crystal	symmetry	system	method	remark	result
FeRb₃O₃	#12	In atom occupying a Fe lattice site, sublattice concentration 1/4	PBEsol	-	substitution energy 0.1 eV
Rh₅ZrP	#123	neutral H interstitial, 28 atoms per supercell, pure elements as reference	AM05	doubtful: it includes the strain energy of another functional's geometry	formation energy -0.4 eV
diaboleite (H₄Pb₂CuO₄Cl₂)	-	-	WC	-	largest spin moment on one atom 0.581 μB
Bi₄Pt₂Rh(0 0 1) surface	#12	thickness t = 12.1 Å	MS1	doubtful: it includes the strain energy of another functional's geometry	surface energy 1.1 J/m2
Ru2Co	P-3m1	(0001) surface, 12.6 Å film	MS-B86bl	-	magnetic moment 0.6 μB/atom
CdAlIn₆Mg₈	#139	-	MACE-MPA-0 (machine-learned potential)	-	formation energy -0.1 eV/atom
SrRuRhSi2	I-4m2	(100) surface, 8.3 Å film	PBEsol	-	surface energy 1.9 J/m2
Al₂PSb(1 1 0) surface	#122	thickness t = 6.2 Å	HSE06	-	surface energy 0.8 J/m2
In6GaBi2	-	(001) film, about 8 Å thick (on the ordered crystal's own axes), with Sn for the outermost In	PBEsol	-	mean distance to the nearest neighbour 2.991 Å; height between the outermost atoms 5.021 Å; distance from a replaced site to the nearest atom of the rest of the film 2.933 Å
NiCoFe(0 0 1) surface	#62	thickness t = 7.4 Å	PBEsol	-	work function 4.2 eV
Hg₂CdS₃	#36	-	MS1	-	computed smallest direct gap 0.351 eV
PdCs₂H₄(1 0 0) surface	#136	thickness t = 6.1 Å	PBEsol	-	ionization potential 4.2 eV
InGa2P2As	Pmm2	S substituting for As (next to 4 Ga), 1 in 4	MACE-MPA-0 (machine-learned potential)	-	substitution energy -0.2 eV
Ga₂GeO₅	#58	-	PBEsol+D3(BJ)	doubtful: it includes the strain energy of another functional's geometry	formation energy -1.8 eV/atom
AlPtLa₂	#160	Sn atom occupying an Al lattice site, sublattice concentration 1/8	PET-OMAD-S (machine-learned potential)	doubtful: it relaxed to a cell whose proportions differ from the given one's by over 8%	substitution energy -0.3 eV
Zn₄AgCa	#216	-	HSE06	-	density of states within about 0.4 eV of the Fermi level 0.351 states/eV per atom